Calculated properties

Calculations on Ba2ZnNAs (P21/m) with vdW-DF3-opt1 yield a theoretical widest gap near the Fermi level of 0.593 eV and a theoretical gap between filled and empty levels of 0.593 eV.
With HSE06 hybrid DFT, we obtain for Pb substituting for Sc in BaSc2Te4 (Cmcm) (1 in 8) (remark: doubtful: it includes the strain energy of another functional's geometry) a substitution energy of 3.47 eV.